SnTiSi2O8 (space group Immm, #71) | GGA-PBEsol (remark: doubtful: it includes the strain energy of another functional's geometry) | formation energy -2.47 eV/atom
Sr2HfZrO6 (strontium hafnium zirconium oxide) (space group Fm-3m, #225) | revPBE | formation energy -3.16 eV/atom
SrZrCo4Ge4 (space group C2/m) | PBE+D2 (remark: doubtful: it includes the strain energy of another functional's geometry) | formation energy -0.50 eV/atom
Pd3CoB4 (palladium cobalt boride) (space group Pm, #6) | GGA-PBEsol | formation energy -0.13 eV/atom
delta-rubidium lead triiodide | GGA-PBEsol | formation energy -1.18 eV/atom
GeSi3C3Sn (space group P3m1, #156) | r²SCAN (remark: doubtful: it includes the strain energy of another functional's geometry) | formation energy 0.22 eV/atom
NbW2ReTe8 (niobium tungsten rhenium telluride) (space group Pmm2, #25) | DFT-LDA (remark: doubtful: it includes the strain energy of another functional's geometry) | formation energy -0.17 eV/atom
intermetallic ScTi2V (space group Pmm2, #25) | GGA-PBE | formation energy 0.16 eV/atom
ZrTiN2 (zirconium titanium nitride) (space group C2/m, #12) | WC (remark: doubtful: it includes the strain energy of another functional's geometry) | formation energy -1.88 eV/atom
As2Sb2SeTe5 (space group Cm, #8) | GGA-PBEsol | formation energy -0.07 eV/atom
GaNbO4 (gallium orthoniobate) (space group Pmc2_1, #26) | GGA-PBEsol | formation energy -2.23 eV/atom
Pd4ZnPb (space group P-6m2) | optB88-vdW (remark: doubtful: it includes the strain energy of another functional's geometry) | formation energy -0.28 eV/atom
YSc2GaN4 (yttrium scandium gallium nitride) (space group R3m, #160), R3m atomic arrangement with 30% mixed pairs | SevenNet-l3i5 (machine-learned potential) | formation energy -1.37 eV/atom
TaSiC2 (space group P3m1, #156) | PET-OMAD-S (machine-learned potential) | formation energy -0.03 eV/atom
Ga4AlNP4 (space group R3m) | r²SCAN | formation energy -0.49 eV/atom
Mn2SSe (space group P2_1/m, #11) | GGA-PBE (remark: doubtful) | formation energy -0.48 eV/atom